TPSS run on HfSnWGeO₈ [Imm2, orthorhombic] (remark: doubtful: it includes the strain energy of another functional's geometry) finished: mixing energy relative to HfSn₂GeO₈ and HfW₂GeO₈ in the Immm structure = 36.17 meV atom⁻¹